compound, case, theory, remark, Arrhenius activation energy of molecular desorption (250 °C) [eV], log10 of the prefactor of molecular desorption in s⁻¹ (250 °C), log10 of the rate constant of molecular desorption in s⁻¹ (150 °C), log10 of the rate constant of molecular desorption in s⁻¹ (250 °C), log10 of the rate constant of molecular desorption in s⁻¹ (350 °C), log10 of the rate constant of molecular desorption in s⁻¹ (450 °C)
TiN(100) (clean surface), "HfCl4 adsorbed, surface cell area 1.16 nm²", transition-state theory on r2SCAN+rVV10, not checked against measurements, 3.56, 18.3, -24.1, -16.0, -10.5, -6.6